Q: What does r2SCAN+rVV10 give for the reaction Si-H* + Al(OiPr)3 → Si-Al(OiPr)2* + iPrOH (ligand exchange on a hydrogen-ended surface) on Si(100)-(2×1) with a monolayer of hydrogen (one H on every dimerized Si) (A_cell = 1.18 nm²) (remark: not checked against measurements; crowded by its periodic images)?
A: The activation energy from the adsorbed state is 0.85 eV, the energy of the transition state with respect to the infinitely separated reactants is 0.06 eV and the reverse barrier height measured from the adsorbed product state is 0.80 eV.

Task: estimate the r2SCAN with semicore states result for a Zn atom (bonded to 4 O at 1.95 to 2.09 Å) in amorphous oxide of Ga and Zn in the atomic ratio 2:1 (no defects, quench #7) (remark: such values missed their lab check; a learned potential made the glass).
Answer: ⁶⁷Zn quadrupole coupling constant (C_Q) 35.2 MHz

Task: estimate the PBEsol ΔSCF on r2SCAN+rVV10 geometries result for a Cl atom (in AlCl2; bonded to Al) of the adsorbed product of the step O-H* + AlCl3 → O-AlCl2* + HCl on surface-hydroxylated bixbyite-structured In2O3(111) bearing 3.4 bridge-bonded OH per nm² (surface concentration Γ = 0.56 nm⁻²) (remark: its lab check passed, but had no case like this; the product may have lower forms).
Answer: Cl 2p3/2 core ionization energy (relative to the vacuum level of the surface with no adsorbate, calibrated using one experimental peak) 203.25 eV

Q: What does DD-r2SCAN give for Sn on Hf's site next to interstitial H in monoclinic HfO2 [P21/c] (net spin 1 μB at charge -2 and 0 μB at charge -3) (remark: one charge is never the lowest (negative U); the pair isn't bound at some charges)?
A: The (-3/-2) level relative to the valence band maximum is 4.89 eV and the (-3/-2) level's depth below the conduction band minimum is 1.69 eV.

Task: estimate the r2SCAN+rVV10 result for vanadium (V, which isn't a vacancy) on Cd's site in wurtzite CdS [P63mc].
Answer: Bader charge of the V atom in charge state +2 1.64 e, Bader charge of the V atom in charge state +1 1.55 e and Bader charge of the V atom in charge state 0 1.35 e

Q: What does r2SCAN meta-GGA give for a N substitutional on C complexed with an Al substitutional on Si in 4H-silicon carbide [P63mc] (4H polytype, 0 charge state, Si site with 4 C neighbors at 1.88–1.89 Å and C site with 4 Si neighbors at 1.88–1.90 Å) (remark: such values missed their lab check)?
A: The initial-state Si 2p core-level shift (CLS) in binding energy vs. pristine bulk, mean over 3 atoms 2.4 Å from the defect centre is 0.60 eV, the initial-state C 1s core-level shift (CLS) in binding energy vs. pristine bulk, mean over 3 atoms 2.5 Å from the defect centre is -0.62 eV, the initial-state C 1s core-level shift (CLS) in binding energy vs. pristine bulk, mean over 4 atoms 3.2 Å from the defect centre is 0.14 eV, the initial-state C 1s core-level shift (CLS) in binding energy vs. pristine bulk, mean over 2 atoms 3.6 Å from the defect centre is 0.16 eV and the initial-state C 1s core-level shift (CLS) in binding energy vs. pristine bulk, mean over 2 atoms 3.8 Å from the defect centre is 0.11 eV.

Q: What does rev-vdW-DF2//r2SCAN+rVV10 give for the reaction S(g) → S(surface) on clean Ag(111) surface after uptake of 10.4 S atoms/nm² (0.86 nm² slab cell) (remark: r2SCAN+rVV10 missed its lab check; a rebuilt layer, which a real surface needn't reach)?
A: The mean energy change of the reaction on going from zero to this coverage is -3.53 eV.

Task: estimate the RPBE + harmonic transition-state theory on rescaled rev-vdW-DF2 geometries and vibrations result for outward diffusive transport of F at the mixed Co–Si termination of CoSi(100) (4 F adatoms per cell (5.1 nm⁻²), the most weakly bound one resurfacing from its preferred site at most 2.15 Å deep to its preferred surface site while the rest remain adsorbed) (remark: not checked against measurements; the saddle leads to a state with another adatom moved).
Answer: log₁₀ rate constant (s⁻¹) at 200 °C 12.4, log₁₀ rate constant (s⁻¹) at 300 °C 12.5 and log₁₀ rate constant (s⁻¹) at 400 °C 12.6

Task: estimate the RPBE//rev-vdW-DF2 result for the surface step RuOF4* + H* → RuOF3* + HF* on an Ru(0001) slab carrying 11.8 preadsorbed H atoms per nm² (slab cell with a surface area of 1.02 nm²) (remark: the barrier may be too low, as DFT didn't follow the whole path; DFT didn't follow the whole path).
Answer: ΔE‡ from the separately adsorbed reactants 0.78 eV

Q: What does harmonic transition-state theory on optB88-vdW//rev-vdW-DF2 give for the reaction HfHNF* → HfNF* + H* on Hf/N-terminated HfN(100) (remark: the same calculation in rev-vdW-DF2 missed its lab check on barriers)?
A: The log10(k_f/s⁻¹) at 200 °C is 3.6, the log10(k_f/s⁻¹) at 300 °C is 5.4, the log10(k_f/s⁻¹) at 400 °C is 6.6 and the base-10 logarithm of the per-site reverse rate constant in s⁻¹ at 300 °C and unit coverages is 9.0.

Q: What does r2SCAN meta-GGA give for a Zn substitutional on Sn complexed with a Sb substitutional on Sn in rutile stannic oxide [P42/mnm] (ground-state structure at each charge state q) (remark: not checked against measurements)?
A: The lowest eigenvalue of the elastic dipole tensor in charge state -1, with the Fermi level at the VBM (positive for lattice expansion) is -3.9 eV, the intermediate principal value of the force dipole tensor (elastic dipole, positive for dilation of the crystal) in the -1 charge state, E_F at the valence band top is -2.0 eV and the largest principal elastic dipole component, q = -1, Fermi level referenced to and set at the VBM (positive sign for lattice dilation) is -1.6 eV.

Task: estimate the HSE06 on r2SCAN geometries result for an In atom (with a share of the trapped electrons; neighbours O at 2.06, 2.13 and 2.15 Å; nearest metal In at 2.73 Å; 2.67 Å from the defect) at interstitial H (charge -1; as a hydroxyl; nearest metals Zn at 2.6 Å, In at 2.7 Å, Ga at 2.8 Å, Zn at 2.8 Å and In at 2.8 Å) in a-InGaZnO (In:Ga:Zn = 5:1:6) (remark: such values missed their lab check, which had only other elements; a learned potential made the glass; it may ionize in a larger cell; metals trap two of the electrons, and in HSE06 such forms are almost never as stable as charge +1; the sign means little, as η is near 1).
Answer: quadrupole coupling constant C_Q of ¹¹⁵In 241 MHz and quadrupole asymmetry parameter η 0.96

Q: What does RPBE give for the Ru_Si substitutional defect at the (113) twin boundary in C54-type TiSi2 (areal solute density 1/0.72 nm⁻², indices referred to a cell with a < b < c) (remark: not checked against measurements)?
A: The E_seg at the most stable segregation site, relative to a substitutional site in bulk TiSi2 (negative if bound) is -2.25 eV.

Task: estimate the BEEF-vdW on rescaled rev-vdW-DF2 geometries result for Zr in place of one Cu atom 2.1 Å below the Cu(111) surface (remark: the same calculation in rev-vdW-DF2 missed its lab check on pure metals).
Answer: Zr_Cu defect formation energy with chemical potentials from solid Zr and solid Cu 0.36 eV and segregation energy relative to the equivalent site 4.1 Å below the surface (negative if this site is favored) -0.09 eV

Q: What does r2SCAN meta-GGA give for O interstitial near the Si(111) interface with SiO2 (0.7 Å on the Si side of interface 2, coordinated by 2 Si at charge 0 and by 2 Si at charge -2) (remark: one site in one model; shallow levels aren't counted; the defect moves or rebonds away from this site)?
A: The charge state of lowest formation energy over the whole Si band gap is 0.00 e.

Q: What does r2SCAN+rVV10 give for dicobalt hexacarbonyl tert-butylacetylene adsorbed on Si0.5Ge0.5(100)-(2×1), with one Cl on each dimer atom (coverage 0.41 per nm², intact) (remark: one random arrangement of the alloy)?
A: The closest nonbonded contact between adsorbate H and surface Cl is 2.85 angstrom.

Task: estimate the LC-ωPBE-D3(BJ)/SMD//B3LYP-D4 result for Si–Ge bond scission in SiH2(OH)-GeH3, a molecular model of SiGe, via acidic hydrolysis with H3O⁺ in water (with 3 extra water molecules treated explicitly, 1 mol L⁻¹ etchant, direct pathway involving no adduct) (remark: this method missed its lab check; probably too high, as the hydronium must stay beside the bond).
Answer: Gibbs free energy of the reactant complex relative to the separated reactants at 25 °C 31.5 kJ/mol, Gibbs free energy of the first transition state (Si–O formation, Si–Ge cleavage and H transfer) relative to the separated reactants at 25 °C 149.2 kJ/mol, Gibbs free energy change from the separated reactants to the bond-cleaved intermediate bearing a new group on the central atom at 25 °C 133.6 kJ/mol and relative free energy of the product complex (PC) at 25 °C, with the sum of the isolated reactants set to zero -43.3 kJ/mol

Task: estimate the r2SCAN with semicore states result for an In atom (bonded to 6 O at 2.06 to 2.61 Å) in amorphous oxide of In and Zn in the atomic ratio 1:2 (no defects, quench #6) (remark: such values missed their lab check, which had only other elements; a learned potential made the glass).
Answer: quadrupole coupling constant C_Q of ¹¹⁵In -229 MHz

Task: estimate the PW6B95-D3(BJ)//ωB97X-D3(BJ) result for the bimolecular gas-phase exchange MoO2Br2 + In(CH3)3 → MoO2(CH3)Br + In(CH3)2Br (remark: not checked against measurements; DFT didn't confirm the whole path; part of the path wasn't followed, so the barrier may be higher).
Answer: activation enthalpy ΔH‡ at 298 K relative to separated reactants (singlet pathway) -14.7 kJ/mol

Q: What does HSE06 (relaxed in HSE06) give for chlorine substituting for oxygen in amorphous indium gallium zinc oxide (In:Ga:Zn = 2:3:1) (remark: a learned potential made the glass; not checked against measurements; a lower hop is often missed; one hop doesn't show how mobile it is; the sites that gave a value needn't be typical)?
A: The σ over sites of the minimum single-hop migration barrier, Cl at q = +1 is 0.37 eV.

Task: estimate the HSE06 on r2SCAN geometries result for an O atom (bonded to 1 Ga and 2 Zn; 3.37 Å from the defect) at an O vacancy with one H 3.9 Å away (charge -1; as H on metal; the missing O was bonded to 3 Ga; the metals nearest to the vacant site are Ga at 1.3 Å, Ga at 1.5 Å, Zn at 1.8 Å, Zn at 3.2 Å and Zn at 3.3 Å) in amorphous Ga-Zn oxide (Ga:Zn = 1:1) (remark: such values missed their lab check; a learned potential made the glass; metals trap two of the electrons).
Answer: electric quadrupole coupling constant C_Q of the O-17 nucleus 4.98 MHz

Task: estimate the PBEsol ΔSCF on HSE06 geometries result for a Si atom (bonded to 5 O at 1.69 to 1.79 Å; bonded to the added O; 2.1 Å into the amorphous SiO2 from the interface) at interstitial O (charge -2; 1.6 Å into the amorphous SiO2 from the interface) in a stack of amorphous SiO2 on an amorphous InGaZnO4 substrate (remark: atoms' shifts narrowly missed their lab check; one small model of the interface; includes a wider rearrangement of the stack; atoms move off their sites; the frozen core made Si's shifts 12% too large in test molecules).
Answer: Si 2p binding energy shift relative to the average inside the defect-free amorphous SiO2 -0.93 eV, initial-state Si 2p CLS vs. the mean line of the defect-free a-SiO2 interior -0.51 eV and ΔBE(Si 2p), final-state component, w.r.t. avg. BE inside defect-free a-SiO2 -0.42 eV

Q: What does r2SCAN with a full core hole give for an O atom (neighbours Ga at 1.87 Å (which has 4 O), Zn at 1.89 Å (3 O), Zn at 1.99 Å (4 O), Zn at 2.37 Å (4 O); 2.66 Å from the defect) at an O vacancy (charge +2; the missing O was bonded to 1 Ga and 2 Zn; nearest metals Zn at 2.2 Å, Zn at 2.3 Å, Ga at 2.7 Å, Ga at 3.1 Å and Zn at 3.3 Å) in amorphous oxide of Ga and Zn in the atomic ratio 1:5 (1 eV line broadening, absolute energy scale set by the measured peak of ZnO) (remark: not checked against measurements; a learned potential made the glass; includes a lasting rearrangement of the glass)?
A: The O K-edge XAS peak cross-section (1st of 2 peaks) is 1.07 Mb and the X-ray absorption cross-section σ at the 2nd of 2 O K-edge peaks is 0.49 Mb.

Q: What does r2SCAN+rVV10 give for Nb_n (n = 6) on bare rutile-phase TiO2(110) (remark: depends on the slab's thickness; this method missed its lab check; reactions weren't searched for, so a lower one may exist)?
A: The energy of a surface-bond-breaking form relative to the ground-state intact form is -0.77 eV.

Q: What does r2SCAN on HSE06 geometries give for Li on Ga's site next to Zr on Ga's site in β-Ga2O3 [C2/m] (charge +1, spin 1, on the Ga site with 4 O at a mean 1.84 Å and the Ga site with 6 O at a mean 2.00 Å, about C1 symmetry, nucleus: Zr with 6 O at 2.03 to 2.17 Å, part of the defect, 4.85 Å from the atom with the most spin) (remark: the isotropic part lacks core polarization; in a test radical the isotropic part was over 25% off the all-electron value)?
A: The ⁹¹Zr anisotropic hyperfine coupling constant b (A∥ = a + 2b) is -0.04 MHz.

Task: estimate the HSE06 hybrid DFT result for an O vacancy with added H near the interface of amorphous ZrO2 on amorphous Al2O3 (5.2 Å into the amorphous Al2O3 from interface 1) (remark: one site in one model; includes a wider rearrangement of the stack; not checked against measurements).
Answer: H binding energy at fixed charge state q = +1 (free-atom reference, positive = bound) 4.37 eV

Task: estimate the G0W0 from r2SCAN + r2SCAN+rVV10 relaxation energies result for a Ru interstitial in 1T-hafnium disulphide (remark: a lower state may be missing; less sure for a partly filled d or f shell; a charge may not be stable; a doubtful quasiparticle; not converged with the cell's size; not checked against measurements).
Answer: (-2/-1) level relative to the valence band maximum 2.00 eV

Q: What does r2SCAN meta-GGA give for a H interstitial complexed with a N substitutional on O in rhombohedral perovskite lanthanum aluminum oxide (charge state 0)?
A: The Al Bader charge averaged over 2 atoms located 2.0 Å from the center of the defect is 2.51 e, the O Bader charge averaged over 2 atoms located 2.4 Å from the center of the defect is -1.55 e, the La Bader charge averaged over 2 atoms located 2.6 Å from the center of the defect is 2.13 e, the O Bader charge averaged over 2 atoms located 2.7 Å from the center of the defect is -1.56 e, the O Bader charge averaged over 2 atoms located 2.8 Å from the center of the defect is -1.56 e and the La Bader charge averaged over 2 atoms located 2.9 Å from the center of the defect is 2.14 e.

Q: What does HSE06 ΔSCF on r2SCAN geometries give for a Zn atom (with a share of the trapped electrons; neighbours O at 1.95, 2.01 and 2.07 Å; nearest metal Ga at 2.41 Å; 1.89 Å from the defect) at an O vacancy holding one H (charge -1; as H on metal; the missing O was bonded to 1 In, 1 Ga and 1 Zn; nearest metals Ga at 1.8 Å, Zn at 1.9 Å, Zn at 2.5 Å, In at 2.7 Å and Ga at 3.6 Å) in a-InGaZnO (In:Ga:Zn = 2:1:2) (remark: not checked against measurements; a learned potential made the glass; it may ionize in a larger cell; metals trap two of the electrons, and in HSE06 such forms are almost never as stable as charge +1; without the cell's charged background, about 0.2 eV higher per unit of positive charge)?
A: The Zn 2p core-level shift (CLS) from the mean Zn binding energy in the pristine film is -0.45 eV.

Q: What does r2SCAN meta-GGA give for an In atom (bonded to 6 O; 2.58 Å from the defect) at interstitial H (charge +1; as a hydroxyl; nearest metals Zn at 2.3 Å, Zn at 2.5 Å, Zn at 2.5 Å, Zn at 2.5 Å and In at 2.6 Å) in amorphous oxide of In and Zn in the atomic ratio 1:3 (remark: not checked against measurements; a learned potential made the glass; without the cell's charged background, about 0.2 eV higher per unit of positive charge; with the core hole its sign may differ)?
A: The In 1s XPS binding energy shift (initial-state approximation) referenced to the mean of all In sites in the defect-free film is 0.00 eV and the initial-state contribution to the In 1s binding energy shift, referenced to the same atom with no defect present is 0.38 eV.

Task: estimate the LAK with a full core hole on r2SCAN geometries result for an O atom (neighbours Ga at 1.86 Å (which has 4 O), Zn at 1.95 Å (4 O), Zn at 1.97 Å (4 O), Zn at 2.20 Å (4 O)) in amorphous oxide of Ga and Zn in the atomic ratio 1:2 (non-defective cell, melt-quench realization 2, spectrum broadened by 1 eV, photon energies calibrated using the experimental ZnO peak) (remark: such values missed their lab check; a learned potential made the glass).
Answer: onset energy of the oxygen K-edge NEXAFS spectrum at the 0.25 Mb level 532.35 eV, O K-edge XAS centroid (528–548 eV) 538.91 eV, position of the 1st of 3 absorption peaks at the O K edge 534.2 eV, energy of the 2nd of 3 maxima in the oxygen K-edge X-ray absorption spectrum 536.4 eV and O K-edge absorption peak energy (3rd of 3 peaks) 544.5 eV

Task: estimate the r2SCAN with half a core hole result for an O atom (neighbours Zn at 1.98 Å (which has 4 O), Zn at 1.99 Å (4 O), Zn at 2.02 Å (4 O), In at 2.07 Å (5 O)) in amorphous InGaZnO4 with a low mass density of 4.75 g cm⁻³ (non-defective cell, melt-quench realization 5, spectrum broadened by 1 eV, photon energies calibrated using the experimental ZnO peak) (remark: such values missed their lab check; a learned potential made the glass).
Answer: onset energy of the oxygen K-edge NEXAFS spectrum at the 0.25 Mb level 532.13 eV, O K-edge XAS centroid (528–548 eV) 538.80 eV, position of the 1st of 2 absorption peaks at the O K edge 534.7 eV and energy of the 2nd of 2 maxima in the oxygen K-edge X-ray absorption spectrum 541.5 eV